[r2SCAN] LaTi2Rh [Cmcm]: calculated band gap = 0.00 eV